Calculated properties

We ran PBE on Sc2AlIn3N6 in Cm, monoclinic (remark: doubtful: it includes the strain energy of another functional's geometry) and found that its ScInN2–AlInN2 mixing energy (R3m endmembers as reference) is 0.961 meV per atom.